DFT results

Compound, Symmetry, Case, Method, Remark, ⁶⁹Ga A-tensor eigenvalue of least magnitude [MHz], ⁶⁹Ga A-tensor eigenvalue of intermediate magnitude [MHz], ⁶⁹Ga A-tensor eigenvalue of largest magnitude [MHz]
hexagonal gallium nitride, -, "Mn-on-Ga substitution paired with a S-on-N substitution (Mn_{Ga}–S_{N}), charge +1, spin 2, about Cs symmetry, nucleus: Ga with 4 N at 1.94 to 1.98 Å, 3.13 Å from the atom with the most spin, mean of 2 alike", hybrid DFT (HSE06), the isotropic part lacks core polarization, 9.79, 10.4, 12.0
beta-Ga2O3, C2/m, "Ag on Ga's site, charge 0, spin 1, on the Ga site with 6 O at a mean 2.00 Å, about Cs symmetry, nucleus: Ga with 6 O at 1.93 to 2.09 Å, 3.13 Å from the atom with the most spin, mean of 2 alike", hybrid DFT (HSE06), the isotropic part lacks core polarization, -15.0, -15.4, -15.7
IGZO, "P2/m, #10", "vanadium-on-Ga substitution, Ga and Zn ordered in rows, charge 0, spin 1, about Cs symmetry, nucleus: Ga with 5 O at 1.87 to 2.17 Å, 3.32 Å from the atom with the most spin, mean of 2 alike", hybrid DFT (HSE06), the isotropic part lacks core polarization, 6.17, 6.70, 8.26